First-principles data

When substitutional Te on the P site in freestanding single-layer black phosphorus is calculated with r2SCAN+rVV10 (remark: not checked against measurements), the formation energy when neutral (from solid Te and black P) is 1.35 eV and the formation energy when neutral (with P from the monolayer itself and the rest from the elements) is 1.44 eV.
We ran HSE06-D3//r2SCAN+rVV10 on HBr adsorbed on AlN(0001), with NH2 on three in four of the top Al atoms and NH3 on the rest (coverage 1.00 per nm², reacted: split into Br (unbound) and H (on N), 1 Br-H bond opened) (remark: not checked against measurements; the slab has an unscreened polarization field; other products may be lower) and found that its reactive adsorption energy from the gas (negative if exothermic) is -1.46 eV.
We ran r2SCAN with spin–orbit coupling + Boltzmann transport with a constant mean free path on tetragonal Pt₅SnP (P4/mmm) (r²SCAN geometry) (remark: the same calculation in r2SCAN missed its lab check; the lattice has imaginary phonons at 295 K in one or more functionals; a component's sign depends on the scattering that is assumed) and found that its ordinary weak-field Hall coefficient at 295 K (negative if electron-like) (field along a) is -1.37 ×10⁻¹⁰ m³/C, its ordinary weak-field Hall coefficient at 295 K (negative if electron-like) (field along c) is -3.40 ×10⁻¹⁰ m³/C and its ordinary weak-field Hall coefficient at 295 K (negative if electron-like) (averaged over directions) is -2.05 ×10⁻¹⁰ m³/C.
We ran scalar-relativistic ωB97M-V on an isolated La⁰–Pt⁰ atom pair (lowest state found, head-on (180° c.m. scattering), c.m. energies) (remark: not checked against measurements) and found that its distance of closest approach (at 300 eV) is 1.019 Å, its distance of closest approach (at 1000 eV) is 0.774 Å and its distance of closest approach (at 3000 eV) is 0.572 Å.
When the reaction CH3N(CH3)CH2CHN(CH2)CH3* → CH3N(CH3)CH2CN(CH2)CH3* + H* on Si-terminated NiSi2(111) is calculated with rev-vdW-DF2, the C-H distance in the transition state (breaking bond) is 1.61 Å, the magnitude of the transition state's imaginary frequency (rigid slab) is 678 cm-1, the net Bader charge on the adsorbate in the transition state is -1.15 e and the zero-point correction to the forward barrier is -0.10 eV.
When an O atom (bonded to 1 Ga and 3 Zn; to 1 Ga and 2 Zn without the defect; 3.09 Å from the defect) at an O vacancy holding two H (charge 0; as two H on metals; the missing O was bonded to 2 Ga and 1 Zn; nearest metals Ga at 1.9 Å, Zn at 2.1 Å, Ga at 2.5 Å, Ga at 3.1 Å and Zn at 3.4 Å) in amorphous InGaZnO₄ (a-InGaZnO₄) is calculated with LAK on r2SCAN geometries (remark: such values missed their lab check; a learned potential made the glass), the quadrupole coupling C_Q of ¹⁷O is 3.18 MHz.
When the elementary step Al(CH₃)F* + * → AlF* + CH₃* on Mo(111) is calculated with r2SCAN+rVV10//rev-vdW-DF2 (remark: the same calculation in rev-vdW-DF2 missed its lab check), the activation barrier from the adsorbed reactant is 0.60 eV.
We ran r2SCAN on r2SCAN+rVV10 geometries on a surface N atom (bonded to 2 Si, and to Hf of the adsorbate; 1.5 Å below the adsorbate-free surface's top heavy atom) beside the adsorbed product of the step N-H* + N-HfCl3* → (N)2HfCl2* + HCl (earlier: HfCl4 binds at N-H and loses Cl as HCl) on Si₃N₄(0001) (β phase, NH₂: 6.0 nm⁻², NH: 6.0 nm⁻²) (adsorbate coverage of 0.67 per nm²) (remark: the product may have lower forms) and found that its Bader charge of N (ground state) is -2.12 e and its Bader charge of N (with the core hole, counting its charge) is -1.62 e.
When a freestanding 0.4-nm-thick (001)-oriented thin film of tetragonal dimolybdenum nitride (I4₁/amd) (6 monolayers) is calculated with PBEsol + non-self-consistent spin-orbit coupling on rescaled r2SCAN geometries, the density of states at the Fermi level is 0.712 states/(eV atom).
We ran DD-RSH-CAM on the tantalum interstitial in anatase titanium dioxide (remark: a lower state may be missing; an unsure finite-size correction; this method missed its lab check on levels) and found that its zero phonon line (hole capture at charge +4) is 3.90 eV, its relaxation energy (hole capture at charge +4) is 1.29 eV, its mean phonon energy (hole capture at charge +4) is 83 meV, its lower bound on the Huang Rhys factor (hole capture at charge +4) is 15.6, its classical barrier to nonradiative capture (hole capture at charge +4) is 1.33 eV and its emission peak if radiative (hole capture at charge +4) is 2.62 eV.
When pentakis(dimethylamido)tantalum adsorbed on a full inhibitor layer of (dimethylamino)trimethylsilane (bound by SiMe3(NMe2) → SiC5H14N* + ½ H2; 2.0 per nm²), less one molecule per cell, on pristine W(110) (1.48 nm² of surface per supercell) is calculated with transition-state theory on r2SCAN+rVV10 (remark: not checked against measurements; its electronic state is in doubt; with estimated vibrations), the Arrhenius activation energy of molecular desorption (250 °C) is 1.22 eV, the log10 of the prefactor of molecular desorption in s⁻¹ (250 °C) is 19.6, the log10 of the rate constant of molecular desorption in s⁻¹ (150 °C) is 5.1, the log10 of the rate constant of molecular desorption in s⁻¹ (250 °C) is 7.9 and the log10 of the rate constant of molecular desorption in s⁻¹ (350 °C) is 9.8.
We ran ωB97M-V//ωB97X-D3(BJ) on the gas-phase dissociative ionization e⁻ + Si(O)H(OH) → SiH(OH)⁺ + O + 2 e⁻ (remark: not checked against measurements) and found that its thermochemical threshold energy at 0 K is 14.92 eV.
We ran r2SCAN on tetragonal (P42/nmc) ZrO2 with Ge on 6.25% of the cation sites (clamped to the polar phase's (111) plane at +1% biaxial strain, in its own lowest orientation, one quasi-random Zr30Ge2O64 cell) (remark: not checked against measurements) and found that its mean optical permittivity is 4.98.
When the oxygen interstitial in zinc-blende aluminum phosphide (F-43m) is calculated with DD-RSH-CAM (remark: a further charge may be stable; a lower state may be missing; this method missed its lab check), the highest stable charge is 0.00 e and the lowest stable charge is -2 e.
We ran r2SCAN+rVV10 on the ligand transfer F* + SiCl3(CH3) → Cl* + SiFCl2(CH3), which hands Cl to the added Al atom (originally bonded to 5 F) on α-AlF₃(01-12) plus one AlF₃ unit (periodic surface cell, 1.92 nm² in area) and found that its length of the new Cl-Al bond in the product is 2.06 Å.
When H trapped at a vacancy of C in V2AlC (P63/mmc) (H next to 6 V) is calculated with PBEsol on rescaled r2SCAN geometries (remark: not checked against measurements), the binding energy of interstitial H to the vacancy (positive if they attract, without zero-point energy) is 1.20 eV and the binding energy of interstitial H to the vacancy (positive if they attract, with zero-point energy from r2SCAN) is 1.20 eV.